Relaxed structures from a DFT study of an O vacancy near the interface of amorphous HfO2 on monolayer WSe2

They can include metastable forms and reference structures, such as a clean host or a free molecule. Learned potentials proposed many of the starting structures, and made any amorphous part.

A periodic cell (H16Hf100O207Se64W32), relaxed in HSE06+D3(BJ):
419
Lattice="13.1978 11.4296 0 -13.1978 11.4296 0 0 0 20.1295" pbc="T T T"
Se -4.564 6.409 1.542
Se -6.225 14.948 1.542
Se 6.965 14.95 1.546
Se -4.555 17.836 1.544
Se -2.882 3.517 1.553
Se 0.379 3.52 1.581
Se 3.645 3.498 1.605
Se -1.253 6.386 1.566
Se 2.011 6.397 1.596
Se 5.284 6.387 1.562
Se -9.565 9.277 1.625
Se -6.209 9.272 1.578
Se -2.897 9.26 1.579
Se 0.38 9.251 1.598
Se 3.638 9.288 1.612
Se 7.001 9.27 1.569
Se 10.306 9.254 1.577
Se -11.19 12.086 1.623
Se -7.892 12.122 1.609
Se -4.547 12.102 1.558
Se -1.251 12.106 1.603
Se 2.009 12.093 1.63
Se 5.307 12.121 1.611
Se 8.653 12.098 1.552
Se 11.947 12.099 1.592
Se -2.883 14.946 1.565
Se 3.642 14.928 1.622
Se 0.379 14.951 1.601
Se -1.247 17.809 1.585
Se 2.01 17.82 1.617
Se 5.274 17.813 1.579
Se 0.382 20.671 1.605
W -1.27 2.575 3.24
W -6.218 5.438 3.179
W -2.913 5.432 3.193
W 0.362 5.429 3.232
W 3.649 5.421 3.224
W -7.884 8.315 3.207
W -4.56 8.306 3.208
W -1.269 8.283 3.234
W 5.319 8.318 3.193
W 8.641 8.306 3.208
W -6.2 11.175 3.224
W -2.915 11.158 3.237
W 6.999 11.17 3.219
W 10.287 11.156 3.233
W -7.869 14.032 3.237
W -4.557 14.01 3.199
W 5.33 14.029 3.245
W 8.644 14.011 3.188
W 3.65 16.848 3.246
W -6.217 16.867 3.172
W -2.913 16.86 3.205
W -1.27 19.711 3.243
W 2.006 2.564 3.262
W 2.022 8.298 3.257
W -12.828 11.139 3.274
W 0.371 11.14 3.278
W -9.532 11.158 3.277
W 3.669 11.159 3.28
W -1.272 14.005 3.255
W 2.007 13.992 3.279
W 0.363 16.856 3.257
W 2.02 19.725 3.272
Se -4.57 6.384 4.83
Se 5.328 6.396 4.803
Se -6.185 14.986 4.838
Se 7.023 14.983 4.836
Se -4.577 17.813 4.831
Se 5.334 17.825 4.821
Se -2.933 3.543 4.862
Se 0.358 3.539 4.901
Se 3.658 3.53 4.889
Se -1.29 6.376 4.883
Se 2.005 6.377 4.878
Se -9.506 9.24 4.913
Se -2.922 9.243 4.883
Se 0.366 9.224 4.915
Se 3.694 9.233 4.903
Se 10.274 9.246 4.886
Se -6.216 9.254 4.859
Se 6.981 9.251 4.854
Se -11.182 12.098 4.932
Se -7.839 12.134 4.899
Se -4.563 12.127 4.883
Se -1.285 12.104 4.916
Se 2.018 12.09 4.94
Se 5.367 12.129 4.903
Se 8.64 12.126 4.871
Se 11.914 12.109 4.908
Se -2.938 14.972 4.876
Se 0.356 14.964 4.92
Se 3.663 14.953 4.906
Se -1.295 17.808 4.899
Se 2.006 17.807 4.901
Se 0.363 20.66 4.922
H 5.789 6.71 7.019
H -7.361 6.683 7.054
H 2.859 17.164 7.149
H 2.794 5.739 7.174
H -4.692 7.043 7.333
O -7.755 14.882 7.26
O 5.469 14.869 7.265
H -4.695 18.47 7.301
H 0.365 0.357 7.54
H 0.396 11.792 7.537
O 3.512 6.115 7.693
O 0.159 10.867 7.701
O 3.556 17.535 7.699
O 0.151 22.286 7.703
O 0.934 2.096 7.768
O -2.209 2.514 7.83
O 0.99 13.523 7.765
O -2.182 13.952 7.819
O -7.046 6.331 7.895
O 6.109 6.357 7.857
O -4.777 7.728 8.005
O 8.419 7.719 7.979
Hf -7.326 13.186 8.146
Hf 5.977 13.166 8.099
O -10.358 9.382 8.198
O 2.824 9.397 8.206
O -9.2 12.371 8.283
O 4.046 12.398 8.286
O -0.094 5.07 8.477
O 7.98 12.786 8.455
O -0.076 16.486 8.473
Hf -0.504 3.201 8.612
O 1.048 7.688 8.557
Hf -0.459 14.608 8.596
O 1.06 19.109 8.551
Hf 4.98 4.749 8.699
Hf 5.017 16.15 8.721
O -1.251 8.647 8.931
O 6.046 11.142 8.93
O -7.148 11.17 8.941
O -1.246 20.059 8.906
O -2.505 6.396 9.048
O -2.499 17.814 9.02
O 3.159 3.797 9.125
Hf 2.993 7.535 9.13
Hf 0.67 9.663 9.107
Hf -10.827 13.326 9.089
Hf 2.425 13.328 9.096
O 3.201 15.232 9.135
Hf 3.003 18.952 9.121
Hf 0.663 21.083 9.11
Hf -3.178 8.255 9.329
O -8.178 8.528 9.344
O 5.003 8.53 9.338
Hf -9.112 10.474 9.29
Hf 4.091 10.488 9.287
Hf -3.173 19.674 9.302
Hf -3.179 13.472 9.378
Hf 9.934 13.452 9.353
Hf -6.35 7.497 9.491
Hf 6.836 7.496 9.456
Hf -0.446 6.704 9.576
O -4.382 15.165 9.582
O 8.785 15.173 9.623
Hf -0.445 18.123 9.555
O 9.876 11.223 9.719
O -3.33 11.267 9.682
O -7.431 14.397 9.709
O 5.841 14.351 9.7
O 8.132 9.194 9.839
O -11.096 11.395 9.809
O 2.121 11.406 9.825
O -5.067 9.211 9.859
Hf 7.822 11.223 9.872
Hf -5.383 11.251 9.904
O -6.712 16.961 10.135
O 0.837 2.922 10.226
O 4.062 6.03 10.214
O -1.364 12.763 10.216
O 0.876 14.377 10.22
O 6.496 16.936 10.186
O 4.08 17.462 10.223
O -1.46 1.341 10.299
O -1.881 3.651 10.319
O -1.864 15.067 10.328
Hf -3.261 5.187 10.608
O 1.634 6.236 10.609
O 2.256 9.033 10.633
Hf -3.262 16.615 10.587
O 1.651 17.675 10.609
O 2.268 20.47 10.623
O -4.383 7.046 10.741
O -4.38 18.455 10.71
O -0.138 10.568 10.927
O -0.145 22.007 10.919
Hf 2.377 4.356 10.999
Hf -5.858 14.688 10.973
Hf 7.316 14.748 11.035
Hf 2.397 15.798 11.001
O -4.763 12.867 11.091
O 8.379 12.874 11.091
O -10.015 13.546 11.114
O 3.209 13.57 11.121
O -0.067 8.015 11.217
O -2.7 9.007 11.236
O -0.064 19.45 11.193
O -2.697 20.41 11.209
O -8.892 10.765 11.348
O 4.311 10.761 11.347
Hf -2.021 11.131 11.301
O -1.624 6.075 11.411
Hf 11.16 11.103 11.351
O -1.617 17.501 11.381
O 6.407 7.842 11.56
O -6.8 7.853 11.59
O -6.123 10.496 11.704
O 7.089 10.492 11.681
Hf -0.561 2.628 11.809
Hf -11.51 10.991 11.832
Hf -0.518 14.08 11.792
Hf 5.256 6.052 11.873
Hf 1.693 10.958 11.851
Hf 5.241 17.501 11.903
O -4.341 4.352 12.124
Hf 1.735 7.719 12.145
Hf 8.472 8.738 12.057
Hf -4.735 8.768 12.09
O -4.329 15.735 12.086
Hf 1.727 19.166 12.128
O -6.89 13.291 12.256
O 6.288 13.331 12.297
O 0.883 4.206 12.38
O 3.781 4.676 12.38
Hf -8.808 12.714 12.415
Hf 4.386 12.708 12.425
O 0.908 15.649 12.389
O 3.78 16.118 12.4
O 3.843 7.799 12.455
O -6.834 15.844 12.462
O 6.35 15.878 12.523
O 3.826 19.236 12.469
Hf -7.915 9.374 12.612
Hf 5.304 9.357 12.589
O -1.959 12.705 12.638
O 0.759 1.23 12.653
Hf -1.483 7.65 12.68
O 0.756 12.653 12.661
Hf -1.483 19.071 12.658
O 11.27 12.651 12.764
O -3.83 10.649 12.913
O 9.384 10.657 12.882
Hf 7.641 11.947 13.119
O 1.39 9.457 13.182
Hf -5.548 11.933 13.159
O 1.363 20.919 13.169
O -1.442 3.697 13.319
O -10.252 11.598 13.339
O 2.946 11.593 13.346
O -1.386 15.121 13.333
O -3.439 19.461 13.493
O 0.447 7.028 13.576
O -3.447 8.08 13.555
O -7.606 11.293 13.627
O 5.61 11.284 13.61
O 0.456 18.484 13.578
O -6.051 8.944 13.72
O 7.18 8.921 13.684
O -1.226 9.468 13.748
O -1.276 20.93 13.683
O -4.62 13.662 13.795
O 8.564 13.682 13.785
Hf -5.346 15.637 13.895
Hf 7.857 15.657 13.938
O 5.276 6.29 14.038
O -9.504 13.9 13.979
O 3.689 13.895 13.989
Hf -0.001 5.016 14.104
O -5.215 6.224 14.14
Hf 0.047 16.456 14.134
O -5.193 17.63 14.085
O -1.742 17.606 14.143
O 5.237 17.735 14.072
O -1.776 6.193 14.164
Hf -2.642 13.814 14.218
Hf -2.668 2.388 14.264
Hf 4.29 4.358 14.417
Hf 4.284 15.776 14.433
Hf 1.87 12.95 14.467
Hf -11.321 12.966 14.457
O 2.732 5.611 14.593
O -8.397 9.001 14.637
O 4.859 8.983 14.611
O 2.697 17.014 14.611
O 0.656 3.093 14.824
Hf -2.905 9.965 14.8
Hf 10.247 10.022 14.78
O 0.685 14.539 14.853
Hf -6.577 7.547 15.093
Hf 6.669 7.525 15.065
Hf 0.389 9.341 15.134
O -5.541 11.427 15.148
O 7.692 11.358 15.105
O -2.738 12.007 15.145
O -6.949 15.283 15.058
O 6.242 15.288 15.071
O -3.598 15.666 15.126
Hf -3.431 17.904 15.146
Hf 0.346 20.846 15.065
O -3.588 4.255 15.155
Hf -3.453 6.484 15.199
Hf 3.553 7.3 15.25
O 10.212 12.072 15.305
Hf 3.494 18.715 15.261
O -11.968 11.246 15.445
O 1.216 11.242 15.451
Hf 5.641 10.73 15.556
Hf -7.596 10.758 15.576
O 2.214 8.675 15.781
O 2.047 20.009 15.78
O -3.017 19.768 15.929
O -2.977 8.299 16.018
O -1.263 21.748 16.024
O -1.713 2.583 16.119
O -0.062 5.143 16.114
O -1.713 14.03 16.095
O -1.236 10.186 16.163
O -0.047 16.603 16.159
O -8.02 7.107 16.418
O 5.24 7.093 16.398
O -5.22 18.281 16.424
O 2.273 2.086 16.473
O 4.226 3.976 16.519
O -5.262 6.925 16.465
O 2.291 13.496 16.48
O 4.231 15.4 16.537
O -6.58 9.387 16.639
O 6.688 9.358 16.596
O 6.082 12.564 16.643
O -0.035 7.866 16.662
O -7.155 12.571 16.695
O -9.203 11.098 16.826
O 4.035 11.075 16.811
O -0.314 19.444 16.84
Hf 0.223 3.214 16.893
Hf 8.31 12.199 16.933
O -5.091 14.288 16.903
O 8.132 14.277 16.874
Hf 0.228 14.639 16.911
O -3.641 10.633 17.004
Hf -4.964 12.206 17.013
O -3.083 5.825 17.146
O 3.007 6.587 17.071
Hf -1.791 11.995 17.061
Hf 11.387 11.998 17.148
Hf -7.019 14.831 17.066
Hf 6.195 14.795 17.061
O -2.99 17.241 17.075
O 2.938 18.017 17.083
O 9.62 10.594 17.159
Hf -3.12 15.136 17.247
Hf -3.104 3.723 17.298
Hf -11.273 11.594 17.415
Hf 1.945 11.566 17.405
O 0.072 1.187 17.604
O 0.071 12.604 17.58
Hf -0.759 6.185 17.825
Hf 1.752 8.004 17.823
Hf 1.66 19.431 17.838
Hf -2.389 20.327 17.79
Hf -2.604 8.985 17.89
O -3.251 13.074 17.932
Hf -0.834 17.536 17.904
O 9.961 13.106 18.007
O -6.73 16.567 18.032
O 6.446 16.564 18.015
Hf 3.197 3.138 18.078
O -1.292 4.147 18.138
Hf 3.209 14.524 18.084
Hf 4.77 6.474 18.223
O -1.31 15.513 18.163
Hf 4.7 17.883 18.227
Hf -5.077 6.401 18.321
O 1.392 9.937 18.289
Hf -5.009 17.864 18.307
O 1.384 21.381 18.301
O 1.407 3.782 18.353
Hf 5.09 11.919 18.42
O 1.416 15.172 18.375
Hf 7.095 9.427 18.548
O 7.32 11.476 18.535
Hf -8.157 11.954 18.452
O 8.878 8.371 18.597
Hf -6.246 9.405 18.608
O -5.919 11.454 18.602
O -4.411 8.398 18.684
O 11.744 10.532 18.705
O -7.992 14.025 18.662
O 5.227 13.995 18.652
O -1.838 7.504 18.835
O -1.643 10.631 18.759
O 3.122 12.543 18.786
O -10.109 12.585 18.794
O 0.824 6.626 18.863
O -6.79 7.46 18.936
O 6.49 7.487 18.906
O 3.663 8.075 18.948
O -4.184 16.008 18.928
O 0.785 18.038 18.882
O -1.943 18.817 18.922
H -0.51 21.838 18.902
O -4.235 4.555 18.957
H -0.728 10.491 19.039
O 3.572 19.482 18.953
O 3.632 4.979 19.138
H 2.722 5.31 19.235
H -9.151 8.886 19.189
H 4.168 8.903 19.163
O -8.022 10.104 19.2
O 5.282 10.087 19.172
O 3.611 16.376 19.151
H 2.691 16.681 19.252
H -4.717 15.438 19.49
H 8.445 15.401 19.519
